Computed values

hydroxylated wurtzite ZnO(0001) (5.6 bridging OH/nm²), surface Zn atom (bonded to 4 O; 1.3 Å below the adsorbate-free surface's top heavy atom) beside intact adsorbed iPrOH, coverage 0.92 per nm²
functional: HSE06 ΔSCF on r2SCAN+rVV10 geometries
remark: the slab has an unscreened polarization field; the slab's own field lowers the top's lines by roughly 0.2 eV against the substrate's; its calibration, in a metal, may not carry over; at best metastable, as a reacted form is lower; a bond of the surface opens
core-level Zn 2p3/2 binding energy (from the vacuum level of the adsorbate-free surface, calibrated to one measured line): 1024.80 eV